Crystal & Symmetry & Theory & Formation energy from the elements [eV per atom] \\
\hline
Cd5OS4 & I-4 & r2SCAN+rVV10 & -0.85 \\
Ag3ZrTe4 & P-43m & r2SCAN meta-GGA & -0.41 \\